Calculated properties

With DFT-PBE, we obtain for CsIrPb4 in P4/nbm a D_calc of 8.94 g/cm^3, a formation energy ΔEcp relative to the most competing phases of 61 meV/atom, an atomization energy per atom of 3.36 eV per atom and a density of states at the Fermi energy of 0.21 per eV per atom. Calculations on Zn4SiTe6 in C222 with r2SCAN+rVV10 yield a D_calc of 5.47 g/cm^3, a formation energy ΔEcp relative to the most competing phases of 10 meV/atom and an atomization energy per atom of 2.82 eV per atom. With DFT-r2SCAN, we obtain for PbLu3V4O16 in Amm2 a D_calc of 6.32 g/cm^3, a formation energy ΔEcp relative to the most competing phases of 40 meV/atom and an atomization energy per atom of 6.23 eV per atom. With DFT-PBE, we obtain for ZrHgCd2 in Cmcm a D_calc of 10.00 g/cm^3, a formation energy ΔEcp relative to the most competing phases of 1 meV/atom, an atomization energy per atom of 2.07 eV per atom and a density of states at the Fermi energy of 0.59 per eV per atom. With r2SCAN+rVV10, we obtain for LiTi2S4 in P3m1 a D_calc of 3.16 g/cm^3, a formation energy ΔEcp relative to the most competing phases of 25 meV/atom, an atomization energy per atom of 4.98 eV per atom and a density of states at the Fermi energy of 0.48 per eV per atom. With DFT-r2SCAN, we obtain for LaCu3Zn2 in P6/mmm a D_calc of 7.73 g/cm^3, a formation energy ΔEcp relative to the most competing phases of 35 meV/atom, an atomization energy per atom of 3.31 eV per atom and a density of states at the Fermi energy of 0.53 per eV per atom. Calculations on TaS2Cl2 in P-1 with r2SCAN+rVV10 yield a D_calc of 4.79 g/cm^3, a formation energy ΔEcp relative to the most competing phases of 28 meV/atom and an atomization energy per atom of 4.65 eV per atom. Calculations on YCu in Pm-3m with DFT-r2SCAN yield a D_calc of 6.10 g/cm^3, a formation energy ΔEcp relative to the most competing phases of 21 meV/atom, an atomization energy per atom of 4.23 eV per atom and a density of states at the Fermi energy of 0.53 per eV per atom. With DFT-PBEsol, we obtain for Ru2CrGe in Fm-3m a D_calc of 10.40 g/cm^3 and a density of states at the Fermi energy of 0.04 per eV per atom. Calculations on Ca4SiN4 in P-43n (no spin) with DFT-r2SCAN yield a D_calc of 3.23 g/cm^3 and an atomization energy per atom of 4.78 eV per atom. With DFT (LDA), we obtain for TlV6S8 in P-3 a D_calc of 5.77 g/cm^3 and a density of states at the Fermi energy of 0.44 per eV per atom. Calculations on CaNiBi in P6_3/mmc with r2SCAN+rVV10 yield a D_calc of 7.20 g/cm^3, an atomization energy per atom of 3.68 eV per atom and a density of states at the Fermi energy of 0.507 per eV per atom. Calculations on osmium monosilicide in Pm-3m with DFT-PBE yield a D_calc of 14.00 g/cm^3, an atomization energy per atom of 6.81 eV per atom and a density of states at the Fermi energy of 0.15 per eV per atom. In the lab, OsSi (Pm-3m) shows a density of 13.98 g/cm³ (CsCl type). Calculations on hexagonal close-packed ruthenium with DFT-PBE yield a D_calc of 12.19 g/cm^3, a formation energy ΔEcp relative to the most competing phases of 1 meV/atom, an atomization energy per atom of 6.76 eV per atom and a density of states at the Fermi energy of 0.83 per eV per atom. In experiments on it, the density is 12.2 g/cm³ (hcp, 293 K) and the cohesive energy is 160 kcal/mol (298 K). Calculations on Co4Zn5Ge3 in P4mm with DFT-PBEsol yield a D_calc of 8.02 g/cm^3 and a density of states at the Fermi energy of 0.39 per eV per atom. With DFT-r2SCAN, we obtain for alpha-neodymium metaborate a D_calc of 4.46 g/cm^3 and a formation energy ΔEcp relative to the most competing phases of 11 meV/atom. Calculations on KCuNb2O6 in C2/m with DFT-r2SCAN yield a D_calc of 4.25 g/cm^3, a formation energy ΔEcp relative to the most competing phases of 45 meV/atom and an atomization energy per atom of 5.90 eV per atom. Calculations on Sc2Co3Cu in R-3m with DFT-r2SCAN yield a D_calc of 6.51 g/cm^3, a formation energy ΔEcp relative to the most competing phases of -5 meV/atom, an atomization energy per atom of 4.63 eV per atom and a density of states at the Fermi energy of 0.54 per eV per atom. Calculations on BaPtSi3 in I4mm with DFT-r2SCAN yield a D_calc of 7.01 g/cm^3, an atomization energy per atom of 4.99 eV per atom and a density of states at the Fermi energy of 0.33 per eV per atom. With DFT-r2SCAN, we obtain for CeRuSn in Pnma a D_calc of 8.88 g/cm^3, a formation energy ΔEcp relative to the most competing phases of 125 meV/atom, an atomization energy per atom of 5.09 eV per atom and a density of states at the Fermi energy of 0.97 per eV per atom. With r2SCAN+rVV10, we obtain for Pt2BiSb in P-6m2 a D_calc of 13.79 g/cm^3, a formation energy ΔEcp relative to the most competing phases of 23 meV/atom, an atomization energy per atom of 4.73 eV per atom and a density of states at the Fermi energy of 0.46 per eV per atom. Calculations on Tl2BiCu3Se4 in P-1 with r2SCAN+rVV10 yield a D_calc of 7.84 g/cm^3, a formation energy ΔEcp relative to the most competing phases of 41 meV/atom and an atomization energy per atom of 3.36 eV per atom. With DFT-r2SCAN, we obtain for ErYRu2 in Fm-3m a D_calc of 9.95 g/cm^3, a formation energy ΔEcp relative to the most competing phases of 23 meV/atom and a density of states at the Fermi energy of 0.63 per eV per atom. With DFT-PBEsol, we obtain for WAs2 in C2/m a D_calc of 11.07 g/cm^3 and a density of states at the Fermi energy of 0.38 per eV per atom.